Simulation summary

When MoCl5 adsorbed on a full inhibitor layer of bis(dimethylamino)dimethylsilane (bound by SiMe2(NMe2)2 → SiC6H17N2* + ½ H2; 1.2 per nm²), less one molecule per cell, on clean Pt(111) (1.67 nm² supercell) is calculated with r2SCAN+rVV10, the nearest-neighbour distance from the molecule's Cl to surface Pt is 2.39 angstrom, the nearest-neighbour distance from the molecule's Mo to surface Pt is 2.52 angstrom, the h(Mo) of the precursor above the uppermost heavy atom of the unperturbed layer is -2.6 angstrom and the Bader charge of the adsorbate is -0.56 e.